Simulation summary

| formula | space group | method | electron effective mass [m_e] |
|---|---|---|---|
| Ca2SeH2 | I4/mmm | DFT-LDA | 0.44 |
| BiSbS2Te | Cm | r2SCAN+D3(BJ) | 0.43 |